Simulation summary

Within r²SCAN+rVV10, Ru_2 supported on non-terminated Ge(100) with a p(2×2) buckled-dimer structure (lowest-energy isomer located, incl. any surface reaction) (remark: an atom lies within the surface; the lowest form lies wholly beneath the top layer; it reacts with the surface, and a lower structure may well be missing) is found to have a net Bader charge of the cluster of -0.70 e.
the Rh cluster of 6 atoms on β-Si₃N₄(101̄0) carrying 4.5 NH₂/nm² and 4.5 NH/nm² (lowest-energy 3D or upright configuration) was studied in r²SCAN+rVV10 (remark: may include a change of the surface itself; an atom lies within the surface), where its net Bader charge of the cluster equals -0.39 e and its Σm_Hirshfeld over the cluster atoms (spin only) equals 2.0 Bohr magnetons.
a 2-atom Ti cluster on hydroxylated α-Al2O3(0001), with 15.3 bridging OH per nm² (lowest form found, including any reaction with the surface) was studied in r²SCAN+rVV10 (remark: it reacts with the surface, and a lower structure may well be missing), where its net Bader charge of the cluster equals 2.88 e, its Σm_Hirshfeld over the cluster atoms (spin only) equals 3.4 Bohr magnetons and its cluster–support adhesion energy, E_adh (gas-phase cluster fixed in the adsorbed geometry as reference, positive for binding) equals 8.20 eV.